[r2SCAN+U+rVV10] Ca2FeO3Br (space group P4/nmm): elastic tensor component C11 = 156 GPa, elastic tensor component C12 = 82.1 GPa, elastic tensor component C13 = 26.0 GPa, elastic tensor component C33 = 47.4 GPa, elastic tensor component C44 = 31.0 GPa, elastic tensor component C66 = 72.9 GPa
[r²SCAN] FeHf2P (space group P21/m): elastic tensor component C11 = 290 GPa, elastic tensor component C12 = 104 GPa, elastic tensor component C13 = 83.1 GPa, elastic tensor component C22 = 246 GPa, elastic tensor component C23 = 123 GPa, elastic tensor component C33 = 243 GPa
[r²SCAN] MgMoO4·H2O (space group P-1): elastic tensor component C45 = 1.7 GPa, elastic tensor component C46 = -1.5 GPa, elastic tensor component C56 = 0.1 GPa
[r²SCAN] Co2PdPt2 (space group C2/m): elastic tensor component C44 = 98.2 GPa, elastic tensor component C55 = 70.5 GPa, elastic tensor component C66 = 102 GPa, elastic tensor component C15 = 33.8 GPa, elastic tensor component C25 = 3.8 GPa, elastic tensor component C35 = -31.5 GPa
[r²SCAN] Ti2S3 (space group P-31c): elastic tensor component C11 = 165 GPa, elastic tensor component C12 = 37.7 GPa, elastic tensor component C13 = 52.8 GPa, elastic tensor component C33 = 150 GPa, elastic tensor component C44 = 70.3 GPa, elastic tensor component C15 = 3.8 GPa
[r2SCAN+rVV10] C20H28Ag2N4O10S2 (space group P-1): elastic tensor component C11 = 21.5 GPa, elastic tensor component C12 = 11.9 GPa, elastic tensor component C13 = 14.2 GPa, elastic tensor component C22 = 29.0 GPa, elastic tensor component C23 = 12.3 GPa, elastic tensor component C33 = 37.4 GPa
[r²SCAN] NbV3Mo (space group C2/m): elastic tensor component C44 = 50.1 GPa, elastic tensor component C55 = 69.1 GPa, elastic tensor component C66 = 44.9 GPa, elastic tensor component C15 = 7.3 GPa, elastic tensor component C25 = -18.0 GPa, elastic tensor component C35 = 6.2 GPa
[r2SCAN+rVV10] C40H24F4N2O8Rh2 (space group P-1): elastic tensor component C11 = 37.0 GPa, elastic tensor component C12 = 4.2 GPa, elastic tensor component C13 = 4.7 GPa, elastic tensor component C22 = 14.8 GPa, elastic tensor component C23 = 6.7 GPa, elastic tensor component C33 = 15.9 GPa
[r²SCAN] AuPd6Pt (space group C2/m): elastic tensor component C44 = 75.1 GPa, elastic tensor component C55 = 49.3 GPa, elastic tensor component C66 = 71.8 GPa, elastic tensor component C15 = -20.1 GPa, elastic tensor component C25 = -0.7 GPa, elastic tensor component C35 = 19.4 GPa
[r²SCAN] AuCa5Cu2 (space group I4/mcm): elastic tensor component C11 = 59.2 GPa, elastic tensor component C12 = 24.9 GPa, elastic tensor component C13 = 29.4 GPa, elastic tensor component C33 = 47.3 GPa, elastic tensor component C44 = 17.1 GPa, elastic tensor component C66 = 17.6 GPa
[r2SCAN+rVV10] MnSnS4 (space group P2/m): elastic tensor component C44 = 8.9 GPa, elastic tensor component C55 = 7.0 GPa, elastic tensor component C66 = 51.6 GPa, elastic tensor component C15 = 2.1 GPa, elastic tensor component C25 = -2.6 GPa, elastic tensor component C35 = 0.3 GPa
[r2SCAN+rVV10] Ag3SnSe2S2 (space group C2): elastic tensor component C44 = 16.6 GPa, elastic tensor component C55 = 8.6 GPa, elastic tensor component C66 = 15.1 GPa, elastic tensor component C15 = -4.9 GPa, elastic tensor component C25 = -0.7 GPa, elastic tensor component C35 = 4.6 GPa
[r²SCAN] Co4P4Ta5 (space group I4/m): elastic tensor component C11 = 418 GPa, elastic tensor component C12 = 147 GPa, elastic tensor component C13 = 175 GPa, elastic tensor component C33 = 404 GPa, elastic tensor component C44 = 144 GPa, elastic tensor component C66 = 124 GPa
[r²SCAN] IrNi4Pt3 (space group C2/m): elastic tensor component C46 = 11.9 GPa
[r²SCAN] barium tellurate (space group I41/a): elastic tensor component C11 = 101 GPa, elastic tensor component C12 = 59.4 GPa, elastic tensor component C13 = 42.1 GPa, elastic tensor component C33 = 83.0 GPa, elastic tensor component C44 = 27.4 GPa, elastic tensor component C66 = 38.3 GPa
[r²SCAN] IrNiSi4Y2 (space group Amm2): elastic tensor component C44 = 68.7 GPa, elastic tensor component C55 = 73.3 GPa, elastic tensor component C66 = 56.3 GPa
[r²SCAN] Ir4Mn (space group I4/m): elastic tensor component C16 = -35.2 GPa
[r2SCAN+U] GeO6TiV (space group P42nm): elastic tensor component C11 = 303 GPa, elastic tensor component C12 = 177 GPa, elastic tensor component C13 = 170 GPa, elastic tensor component C33 = 483 GPa, elastic tensor component C44 = 135 GPa, elastic tensor component C66 = 246 GPa
[r2SCAN+rVV10] Ba2BeAs2 (space group Ibam): elastic tensor component C11 = 79.0 GPa, elastic tensor component C12 = 22.2 GPa, elastic tensor component C13 = 19.6 GPa, elastic tensor component C22 = 87.6 GPa, elastic tensor component C23 = 13.9 GPa, elastic tensor component C33 = 103 GPa
[r²SCAN] CaMn6Ge6 (space group P6/mmm): elastic tensor component C11 = 243 GPa, elastic tensor component C12 = 54.3 GPa, elastic tensor component C13 = 58.7 GPa, elastic tensor component C33 = 281 GPa, elastic tensor component C44 = 78.1 GPa
[r2SCAN+rVV10] Ba2Ca3SrTe6 (space group C2/m): elastic tensor component C46 = -5.2 GPa
[r2SCAN+rVV10] As4Ca3 (space group Fdd2): elastic tensor component C11 = 91.9 GPa, elastic tensor component C12 = 29.7 GPa, elastic tensor component C13 = 24.1 GPa, elastic tensor component C22 = 96.0 GPa, elastic tensor component C23 = 29.3 GPa, elastic tensor component C33 = 86.6 GPa
[r²SCAN] Ru2Sm5 (space group C2/c): elastic tensor component C11 = 81.3 GPa, elastic tensor component C12 = 40.9 GPa, elastic tensor component C13 = 42.3 GPa, elastic tensor component C22 = 85.3 GPa, elastic tensor component C23 = 50.8 GPa, elastic tensor component C33 = 90.3 GPa
[r2SCAN+rVV10] C14H28Eu2N4O24 (space group P-1): elastic tensor component C11 = 34.6 GPa, elastic tensor component C12 = 13.1 GPa, elastic tensor component C13 = 16.3 GPa, elastic tensor component C22 = 33.2 GPa, elastic tensor component C23 = 28.2 GPa, elastic tensor component C33 = 61.1 GPa
[r²SCAN] AgIrMg2 (space group Fm-3m): elastic tensor component C11 = 120 GPa, elastic tensor component C12 = 105 GPa, elastic tensor component C44 = 75.7 GPa
[r²SCAN] Au2Ge4Sr3 (space group C2/m): elastic tensor component C11 = 88.8 GPa, elastic tensor component C12 = 37.8 GPa, elastic tensor component C13 = 38.1 GPa, elastic tensor component C22 = 128 GPa, elastic tensor component C23 = 43.3 GPa, elastic tensor component C33 = 101 GPa
[r²SCAN] Ag5F8Pd (space group I-4): elastic tensor component C16 = -5.2 GPa
[r²SCAN] AgCLa3 (space group C2/m): elastic tensor component C44 = 23.4 GPa, elastic tensor component C55 = 16.7 GPa, elastic tensor component C66 = 11.7 GPa, elastic tensor component C15 = -4.0 GPa, elastic tensor component C25 = -2.7 GPa, elastic tensor component C35 = -6.0 GPa
[r2SCAN+rVV10] C4H14F6N2O6P2U2 (space group P21/c): elastic tensor component C46 = -8.3 GPa
[r²SCAN] Ge2IrMnY (space group I-4m2): elastic tensor component C11 = 213 GPa, elastic tensor component C12 = 83.8 GPa, elastic tensor component C13 = 90.6 GPa, elastic tensor component C33 = 226 GPa, elastic tensor component C44 = 73.7 GPa, elastic tensor component C66 = 71.9 GPa
[r2SCAN+rVV10] As3IrLa8Te4 (space group R-3m): elastic tensor component C11 = 102 GPa, elastic tensor component C12 = 35.9 GPa, elastic tensor component C13 = 44.2 GPa, elastic tensor component C33 = 93.1 GPa, elastic tensor component C44 = 44.7 GPa, elastic tensor component C14 = -16.1 GPa
[r2SCAN+U] double perovskite Ca2FeMoO6: elastic tensor component C46 = 0.5 GPa